Calculated properties

We ran r²SCAN on an O atom (bonded to 2 Ga and 1 Zn; 2.97 Å from the defect) at interstitial H (charge -1; as H on metal; nearest metals Zn at 1.6 Å, In at 2.2 Å, Ga at 2.2 Å, Ga at 3.3 Å and Zn at 3.6 Å) in amorphous In-Ga-Zn oxide (In:Ga:Zn = 1:2:1) (remark: not checked against measurements; a learned potential made the glass; usually not the lowest form at this charge; includes a lasting rearrangement of the glass; without the cell's charged background, about 0.2 eV higher per unit of positive charge; with the core hole its sign may differ) and found that its initial-state O 1s binding-energy shift (relative to its element's mean in the defect-free film) is 0.21 eV and its initial-state O 1s binding-energy shift (relative to the same atom without the defect) is 0.33 eV.
We ran r²SCAN on an O atom (bonded to 2 In and 1 Ga; 2.57 Å from the defect) at an O vacancy (charge +2; the missing O was bonded to 1 In and 2 Ga; nearest metals Ga at 2.3 Å, In at 2.3 Å, Ga at 2.8 Å, Ga at 3.2 Å and Ga at 3.2 Å) in amorphous In-Ga-Zn oxide (In:Ga:Zn = 1:3:2) (remark: not checked against measurements; a learned potential made the glass; without the cell's charged background, about 0.2 eV higher per unit of positive charge; with the core hole its sign may differ) and found that its initial-state O 1s binding-energy shift (relative to its element's mean in the defect-free film) is 0.15 eV and its initial-state O 1s binding-energy shift (relative to the same atom without the defect) is 0.09 eV.
When an O atom (bonded to 3 In and 1 Zn; to 2 In and 2 Zn without the defect; 3.84 Å from the defect) at interstitial H (charge +1; as a hydroxyl; nearest metals Zn at 2.5 Å, Zn at 2.5 Å, In at 2.7 Å, In at 2.9 Å and Zn at 3.1 Å) in a-InZnO (In:Zn = 1:2) is calculated with r²SCAN (remark: not checked against measurements; a learned potential made the glass; includes a lasting rearrangement of the glass; without the cell's charged background, about 0.2 eV higher per unit of positive charge; with the core hole its sign may differ), the initial-state O 1s binding-energy shift (relative to its element's mean in the defect-free film) is 0.04 eV and the initial-state O 1s binding-energy shift (relative to the same atom without the defect) is 0.08 eV.
When an O atom (bonded to 2 In and 2 Zn; 3.43 Å from the defect) at an O vacancy (charge 0; the missing O was bonded to 2 Ga and 1 Zn; nearest metals Zn at 1.5 Å, Ga at 1.6 Å, Ga at 2.3 Å, Ga at 2.5 Å and Ga at 3.4 Å) in amorphous multicomponent oxide with In, Ga and Zn cations in a mole ratio of 2:1:1 is calculated with r²SCAN (remark: not checked against measurements; a learned potential made the glass; with the core hole its sign may differ), the initial-state O 1s binding-energy shift (relative to its element's mean in the defect-free film) is 0.10 eV and the initial-state O 1s binding-energy shift (relative to the same atom without the defect) is -0.12 eV.
We ran r²SCAN on an O atom (bonded to 2 In and 1 Zn; 3.94 Å from the defect) at interstitial H (charge -1; as H on metal; nearest metals In at 1.8 Å, Zn at 2.1 Å, In at 2.8 Å, Ga at 3.1 Å and Zn at 3.3 Å) in InGaZnO4 quenched into the amorphous state at 270 K ps⁻¹ (remark: not checked against measurements; a learned potential made the glass; usually not the lowest form at this charge; includes a lasting rearrangement of the glass; without the cell's charged background, about 0.2 eV higher per unit of positive charge; with the core hole its sign may differ) and found that its initial-state O 1s binding-energy shift (relative to its element's mean in the defect-free film) is -0.73 eV and its initial-state O 1s binding-energy shift (relative to the same atom without the defect) is -0.06 eV.
When an O atom (bonded to 2 In and 1 Ga; 2.84 Å from the defect) at an O vacancy (charge +2; the missing O was bonded to 3 In and 1 Ga; nearest metals Ga at 2.1 Å, In at 2.4 Å, In at 2.6 Å, Ga at 3.2 Å and In at 3.3 Å) in a-InGaO (In:Ga = 2:1) is calculated with r²SCAN (remark: not checked against measurements; a learned potential made the glass; without the cell's charged background, about 0.2 eV higher per unit of positive charge; with the core hole its sign may differ), the initial-state O 1s binding-energy shift (relative to its element's mean in the defect-free film) is 0.18 eV and the initial-state O 1s binding-energy shift (relative to the same atom without the defect) is 0.12 eV.
We ran r²SCAN on an O atom (bonded to 3 In; 3.07 Å from the defect) (the lower in shift of 2 such) at interstitial H (charge -1; as H on metal; nearest metals In at 1.9 Å, In at 2.0 Å, Ga at 3.0 Å, In at 3.1 Å and In at 3.4 Å) in a-InGaO (In:Ga = 3:1) (remark: not checked against measurements; a learned potential made the glass; usually not the lowest form at this charge; includes a lasting rearrangement of the glass; without the cell's charged background, about 0.2 eV higher per unit of positive charge; with the core hole its sign may differ) and found that its initial-state O 1s binding-energy shift (relative to its element's mean in the defect-free film) is -0.35 eV and its initial-state O 1s binding-energy shift (relative to the same atom without the defect) is -0.03 eV.
We ran r²SCAN on an O atom (bonded to 1 In and 2 Ga; 3.21 Å from the defect) at an O vacancy holding one H (charge +1; as H on metal; the missing O was bonded to 3 In; nearest metals In at 2.0 Å, In at 2.1 Å, In at 2.5 Å, Ga at 3.2 Å and In at 3.5 Å) in amorphous In-Ga oxide (In:Ga = 1:1) (remark: not checked against measurements; a learned potential made the glass; without the cell's charged background, about 0.2 eV higher per unit of positive charge; with the core hole its sign may differ) and found that its initial-state O 1s binding-energy shift (relative to its element's mean in the defect-free film) is 0.83 eV and its initial-state O 1s binding-energy shift (relative to the same atom without the defect) is 0.29 eV.
When an O atom (bonded to 1 Ga and 2 Zn; 2.99 Å from the defect) (the lower in shift of 2 such) at an O vacancy holding one H (charge -1; as H on metal; the missing O was bonded to 2 Ga and 2 Zn; nearest metals Zn at 1.9 Å, Ga at 2.1 Å, Ga at 2.1 Å, Zn at 2.2 Å and Zn at 3.2 Å) in a-GaZnO (Ga:Zn = 1:1) is calculated with r²SCAN (remark: not checked against measurements; a learned potential made the glass; metals trap two of the electrons, and in HSE06 such forms are almost never as stable as charge +1; without the cell's charged background, about 0.2 eV higher per unit of positive charge; with the core hole its sign may differ), the initial-state O 1s binding-energy shift (relative to its element's mean in the defect-free film) is -0.53 eV and the initial-state O 1s binding-energy shift (relative to the same atom without the defect) is -0.16 eV.
When an O atom (neighbours Zn at 1.93 Å (which has 4 O), Zn at 2.01 Å (4 O), Zn at 2.03 Å (4 O), In at 2.11 Å (5 O)) in amorphous multicomponent oxide with In, Ga and Zn cations in a mole ratio of 1:1:2 (melt-quench model no. 2, without defects) is calculated with r²SCAN (remark: not checked against measurements; a learned potential made the glass), the initial-state O 1s binding-energy shift (relative to its element's mean in the defect-free film) is 0.38 eV.
We ran r²SCAN on an O atom (bonded to 3 Ga; 2.52 Å from the defect) at an O vacancy holding two H (charge +2; as one H on metal and a hydroxyl; the missing O was bonded to 3 Ga; nearest metals Ga at 2.0 Å, Ga at 2.2 Å, Ga at 2.6 Å, Ga at 3.2 Å and Ga at 3.4 Å) in a-InGaO (In:Ga = 1:5) (remark: not checked against measurements; a learned potential made the glass; without the cell's charged background, about 0.2 eV higher per unit of positive charge; with the core hole its sign may differ) and found that its initial-state O 1s binding-energy shift (relative to its element's mean in the defect-free film) is 0.62 eV and its initial-state O 1s binding-energy shift (relative to the same atom without the defect) is 0.56 eV.
We ran r²SCAN on an O atom (bonded to 1 Ga and 2 Zn; 2.16 Å from the defect) at interstitial H (charge +1; as a hydroxyl; nearest metals Zn at 2.4 Å, Zn at 2.5 Å, Zn at 2.5 Å, Zn at 2.6 Å and Zn at 2.6 Å) in a-GaZnO (Ga:Zn = 1:5) (remark: not checked against measurements; a learned potential made the glass; without the cell's charged background, about 0.2 eV higher per unit of positive charge; with the core hole its sign may differ) and found that its initial-state O 1s binding-energy shift (relative to its element's mean in the defect-free film) is -0.23 eV and its initial-state O 1s binding-energy shift (relative to the same atom without the defect) is 0.26 eV.
When an O atom (bonded to 2 In, 1 Ga and 1 Zn; 3.32 Å from the defect) at interstitial H (charge -1; as a hydroxyl; nearest metals In at 2.3 Å, Zn at 2.5 Å, In at 2.6 Å, Zn at 2.8 Å and In at 2.9 Å) in amorphous In-Ga-Zn oxide (In:Ga:Zn = 4:2:3) is calculated with r²SCAN (remark: not checked against measurements; a learned potential made the glass; metals trap two of the electrons, and in HSE06 such forms are almost never as stable as charge +1; includes a lasting rearrangement of the glass; without the cell's charged background, about 0.2 eV higher per unit of positive charge; with the core hole its sign may differ), the initial-state O 1s binding-energy shift (relative to its element's mean in the defect-free film) is -0.09 eV and the initial-state O 1s binding-energy shift (relative to the same atom without the defect) is -0.01 eV.
We ran r²SCAN on an O atom (bonded to 2 In and 2 Zn; 2.42 Å from the defect) at an O vacancy (charge +2; the missing O was bonded to 4 In; nearest metals In at 1.7 Å, In at 2.1 Å, In at 2.3 Å, In at 2.5 Å and Zn at 3.2 Å) in amorphous multicomponent oxide with In, Ga and Zn cations in a mole ratio of 5:1:6 (remark: not checked against measurements; a learned potential made the glass; includes a lasting rearrangement of the glass; without the cell's charged background, about 0.2 eV higher per unit of positive charge; with the core hole its sign may differ) and found that its initial-state O 1s binding-energy shift (relative to its element's mean in the defect-free film) is 0.32 eV and its initial-state O 1s binding-energy shift (relative to the same atom without the defect) is 0.20 eV.
When an O atom (bonded to 1 In and 2 Zn; 1.86 Å from the defect) at interstitial H (charge -1; as a hydroxyl; nearest metals Zn at 2.4 Å, Zn at 2.4 Å, Zn at 2.6 Å, In at 2.6 Å and In at 2.7 Å) in amorphous multicomponent oxide with In, Ga and Zn cations in a mole ratio of 3:1:2 is calculated with r²SCAN (remark: not checked against measurements; a learned potential made the glass; it may ionize in a larger cell; metals trap two of the electrons, and in HSE06 such forms are almost never as stable as charge +1; without the cell's charged background, about 0.2 eV higher per unit of positive charge; with the core hole its sign may differ), the initial-state O 1s binding-energy shift (relative to its element's mean in the defect-free film) is -0.29 eV and the initial-state O 1s binding-energy shift (relative to the same atom without the defect) is 0.05 eV.
When an O atom (bonded to 3 Ga; 3.83 Å from the defect) at an O vacancy (charge +2; the missing O was bonded to 2 Ga and 1 Zn; nearest metals Ga at 2.0 Å, Zn at 2.4 Å, Ga at 2.9 Å, Ga at 3.0 Å and Ga at 3.1 Å) in a-GaZnO (Ga:Zn = 5:1) is calculated with r²SCAN (remark: not checked against measurements; a learned potential made the glass; includes a lasting rearrangement of the glass; without the cell's charged background, about 0.2 eV higher per unit of positive charge; with the core hole its sign may differ), the initial-state O 1s binding-energy shift (relative to its element's mean in the defect-free film) is 0.92 eV and the initial-state O 1s binding-energy shift (relative to the same atom without the defect) is 0.35 eV.
We ran r²SCAN on an O atom (bonded to 4 In; 3.37 Å from the defect) at an O vacancy holding one H (charge -1; as H on metal; the missing O was bonded to 4 In; nearest metals In at 2.2 Å, In at 2.4 Å, In at 2.5 Å, In at 2.6 Å and In at 2.6 Å) in amorphous multicomponent oxide with In, Ga and Zn cations in a mole ratio of 10:1:1 (remark: not checked against measurements; a learned potential made the glass; it may ionize in a larger cell; metals trap two of the electrons, and in HSE06 such forms are almost never as stable as charge +1; without the cell's charged background, about 0.2 eV higher per unit of positive charge; with the core hole its sign may differ) and found that its initial-state O 1s binding-energy shift (relative to its element's mean in the defect-free film) is 0.10 eV and its initial-state O 1s binding-energy shift (relative to the same atom without the defect) is 0.06 eV.
We ran r²SCAN on an O atom (bonded to 2 In and 2 Ga; 3.79 Å from the defect) at interstitial H (charge -1; as a hydroxyl; nearest metals Zn at 2.3 Å, Zn at 2.4 Å, Ga at 2.5 Å, Ga at 2.6 Å and In at 2.6 Å) in amorphous multicomponent oxide with In, Ga and Zn cations in a mole ratio of 3:1:1 (remark: not checked against measurements; a learned potential made the glass; it may ionize in a larger cell; metals trap two of the electrons, and in HSE06 such forms are almost never as stable as charge +1; without the cell's charged background, about 0.2 eV higher per unit of positive charge; with the core hole its sign may differ) and found that its initial-state O 1s binding-energy shift (relative to its element's mean in the defect-free film) is 0.82 eV and its initial-state O 1s binding-energy shift (relative to the same atom without the defect) is -0.01 eV.
We ran r²SCAN on an O atom (bonded to 1 In and 3 Zn; 3.98 Å from the defect) at interstitial H (charge -1; as H on metal; nearest metals Zn at 1.7 Å, In at 2.0 Å, Zn at 3.0 Å, In at 3.0 Å and Zn at 3.5 Å) in amorphous multicomponent oxide with In, Ga and Zn cations in a mole ratio of 2:1:3 (remark: not checked against measurements; a learned potential made the glass; usually not the lowest form at this charge; without the cell's charged background, about 0.2 eV higher per unit of positive charge; with the core hole its sign may differ) and found that its initial-state O 1s binding-energy shift (relative to its element's mean in the defect-free film) is 0.22 eV and its initial-state O 1s binding-energy shift (relative to the same atom without the defect) is -0.07 eV.
When an O atom (bonded to 1 In and 3 Zn; 3.99 Å from the defect) at interstitial H (charge -1; as a hydroxyl; nearest metals Zn at 2.4 Å, Zn at 2.5 Å, Zn at 2.5 Å, Zn at 2.6 Å and Zn at 2.7 Å) in a-InZnO (In:Zn = 1:5) is calculated with r²SCAN (remark: not checked against measurements; a learned potential made the glass; metals trap two of the electrons, and in HSE06 such forms are almost never as stable as charge +1; includes a lasting rearrangement of the glass; without the cell's charged background, about 0.2 eV higher per unit of positive charge; with the core hole its sign may differ), the initial-state O 1s binding-energy shift (relative to its element's mean in the defect-free film) is 0.13 eV and the initial-state O 1s binding-energy shift (relative to the same atom without the defect) is 0.41 eV.
We ran r²SCAN on an O atom (bonded to 2 Ga and 1 Zn; 2.13 Å from the defect) at interstitial H (charge +1; as a hydroxyl; nearest metals Ga at 2.3 Å, Zn at 2.5 Å, Ga at 2.5 Å, Ga at 2.5 Å and Zn at 2.8 Å) in amorphous multicomponent oxide with In, Ga and Zn cations in a mole ratio of 1:4:1 (remark: not checked against measurements; a learned potential made the glass; without the cell's charged background, about 0.2 eV higher per unit of positive charge; with the core hole its sign may differ) and found that its initial-state O 1s binding-energy shift (relative to its element's mean in the defect-free film) is -0.10 eV and its initial-state O 1s binding-energy shift (relative to the same atom without the defect) is 0.21 eV.
When an O atom (bonded to 2 Ga and 1 Zn; 3.50 Å from the defect) at an O vacancy holding one H (charge +1; as H on metal; the missing O was bonded to 2 Ga and 1 Zn; nearest metals Ga at 1.8 Å, Zn at 2.0 Å, Ga at 2.5 Å, Zn at 3.1 Å and Ga at 3.3 Å) in amorphous Ga-Zn oxide (Ga:Zn = 2:1) is calculated with r²SCAN (remark: not checked against measurements; a learned potential made the glass; without the cell's charged background, about 0.2 eV higher per unit of positive charge; with the core hole its sign may differ), the initial-state O 1s binding-energy shift (relative to its element's mean in the defect-free film) is 0.27 eV and the initial-state O 1s binding-energy shift (relative to the same atom without the defect) is 0.03 eV.
We ran r²SCAN on an O atom (of a hydroxyl; neighbours Ga at 1.86 Å (which has 5 O), Ga at 1.95 Å (5 O); H at 0.970 Å; 0.97 Å from the defect) at interstitial H (charge +1; as a hydroxyl; nearest metals Ga at 2.3 Å, Ga at 2.3 Å, Ga at 2.8 Å, Ga at 2.8 Å and Ga at 3.2 Å) in amorphous Ga2O3 (a-Ga2O3) (remark: not checked against measurements; a learned potential made the glass; without the cell's charged background, about 0.2 eV higher per unit of positive charge; with the core hole its sign may differ) and found that its initial-state O 1s binding-energy shift (relative to its element's mean in the defect-free film) is 1.09 eV and its initial-state O 1s binding-energy shift (relative to the same atom without the defect) is 2.17 eV.
We ran r²SCAN on an O atom (bonded to 4 Zn; 2.41 Å from the defect) at interstitial H (charge -1; as H on metal; nearest metals Zn at 1.7 Å, In at 1.9 Å, Zn at 2.6 Å, Zn at 2.8 Å and Zn at 3.2 Å) in amorphous In-Zn oxide (In:Zn = 1:3) (remark: not checked against measurements; a learned potential made the glass; usually not the lowest form at this charge; without the cell's charged background, about 0.2 eV higher per unit of positive charge; with the core hole its sign may differ) and found that its initial-state O 1s binding-energy shift (relative to its element's mean in the defect-free film) is -0.07 eV and its initial-state O 1s binding-energy shift (relative to the same atom without the defect) is -0.30 eV.
When an O atom (bonded to 4 Zn; 3.42 Å from the defect) at an O vacancy (charge +2; the missing O was bonded to 1 In, 1 Ga and 2 Zn; nearest metals Zn at 1.7 Å, Zn at 2.1 Å, Ga at 2.3 Å, In at 2.7 Å and Zn at 3.1 Å) in amorphous multicomponent oxide with In, Ga and Zn cations in a mole ratio of 1:1:4 is calculated with r²SCAN (remark: not checked against measurements; a learned potential made the glass; without the cell's charged background, about 0.2 eV higher per unit of positive charge; with the core hole its sign may differ), the initial-state O 1s binding-energy shift (relative to its element's mean in the defect-free film) is 0.43 eV and the initial-state O 1s binding-energy shift (relative to the same atom without the defect) is -0.06 eV.